[PBE+U] cadmium iron nickel oxide Cd2FeNiO5 (space group Ima2, orthorhombic): lattice parameter a = 14.77 angstrom, lattice constant b = 5.537 angstrom, length of lattice vector c = 5.442 angstrom
[DFT (PBE)] 8H-ZnS (space group P63mc), -1.5% uniaxial strain along [0001]: lattice parameter a = 3.860 angstrom, length of lattice vector c = 24.77 angstrom, density = 4.051 g cm⁻³, average nearest-neighbor distance = 2.342 angstrom, shortest S–neighbor distance in the first coordination shell = 2.341 angstrom, d_max from S to its first coordination shell = 2.354 angstrom [experimental value: unstrained ZnS (8H, P63mc): a = 3.82, c = 24.96 Å; unstrained ZnS (α (hexagonal), P63mc): density 4.09 g/cm³ (theoretical density)]